Computed values

| crystal | symmetry | functional | ε_1 at 633 nm | ε″(633 nm) |
|---|---|---|---|---|
| orthorhombic vanadium-gallium | Cmcm, #63 | r2SCAN | 4.0 | 28 |
| tetragonal CaCuSi3 | I4mm, #107 | r2SCAN | 4.5 | 24 |
| tetragonal Sr2PtCu3Sb4 | P-4m2, #115 | r2SCAN | 1.2 | 7.4 |
| monoclinic SrPd3P | Cm, #8 | r2SCAN | 4.1 | 16 |
| tetragonal Zr5Cd3 | P4/mmm, #123 | r2SCAN | -2.6 | 20 |
| monoclinic Sr3Pd2Zn4 | C2/m, #12 | r2SCAN | -10 | 9.9 |
| monoclinic Sr2AuIn | P2_1/m, #11 | r2SCAN | -8.6 | 8.5 |
| cubic HfIrPdZn | F-43m, #216 | r2SCAN | -3.0 | 11 |